Computed values

At the r²SCAN, harmonic level, NaTl2BiF6 [C2/c] (element: F) shows a root-mean-square displacement of F along one axis at 298 K by r2SCAN of 0.173 Å. According to r²SCAN, harmonic, K3Pb5ThF17 [P1] (element: F) has a root-mean-square displacement of F along one axis at 298 K by r2SCAN of 0.146 Å. According to r²SCAN, harmonic, NaTl2ScF6 [Fm-3m] has a root-mean-square displacement of F along one axis at 298 K by r2SCAN of 0.171 Å.